DFT (r2SCAN) predicts that orthorhombic Al₁₉Fe₅Y₃ [Cmcm] has a shear modulus μ of 54 GPa and a Young's modulus E of 137 GPa.
DFT (r2SCAN) gives rhombohedral lanthanum tungsten nitride a shear modulus μ of 57 GPa and a Young's modulus E of 155 GPa.
r2SCAN+rVV10 gives rhombohedral Bi₆PbTe₁₀ [R-3m] a shear modulus μ of 19 GPa and a Young's modulus E of 48 GPa.
DFT (r2SCAN) gives chalcopyrite magnesium germanium diphosphide a shear modulus μ of 35 GPa and a Young's modulus E of 90 GPa.
DFT (r2SCAN) predicts that monoclinic IrMn₃Sc₂ [C2/m] has a shear modulus μ of 67 GPa and a Young's modulus E of 166 GPa.
DFT (r2SCAN) gives triclinic CuGe₁₂P₃Si₁₆ [P1] a shear modulus μ of 62 GPa and a Young's modulus E of 149 GPa.
DFT (r2SCAN) predicts that tetragonal Ir₄Ru₅ [I4/mmm] has a shear modulus μ of 239 GPa and a Young's modulus E of 586 GPa.
DFT (r2SCAN) predicts that trigonal Te (tellurium) [P3₁21] has a shear modulus μ of 11 GPa and a Young's modulus E of 27 GPa. When it is measured, the shear modulus is 16.7 GPa (A8) and the Young's modulus is 41 GPa.
DFT (r2SCAN) predicts that ZrNiSi [Pnma] has a shear modulus μ of 108 GPa and a Young's modulus E of 267 GPa.
DFT-PBEsol gives CsCl-type LaIn [Pm-3m] a shear modulus μ of 22 GPa and a Young's modulus E of 57 GPa.
DFT (r2SCAN) predicts that monoclinic Cd₂Cu₁₀Hg₃S₂₀Sn₅ [C2] has a shear modulus μ of 25 GPa and a Young's modulus E of 67 GPa.
r2SCAN+U predicts that orthorhombic F₇MnTlZr [Cmcm] has a shear modulus μ of 27 GPa and a Young's modulus E of 73 GPa.
DFT (r2SCAN) gives orthorhombic HfNZr₂ [Cmc2₁] a shear modulus μ of 78 GPa and a Young's modulus E of 198 GPa.
DFT (r2SCAN) gives VPd6Au [P4/mmm] a shear modulus μ of 56 GPa and a Young's modulus E of 153 GPa.
DFT (r2SCAN) predicts that trigonal Ce₃P₂Te [P-3m1] has a shear modulus μ of 42 GPa and a Young's modulus E of 104 GPa.
DFT (r2SCAN) predicts that NiGaCrO4 [P4122] has a shear modulus μ of 87 GPa and a Young's modulus E of 230 GPa.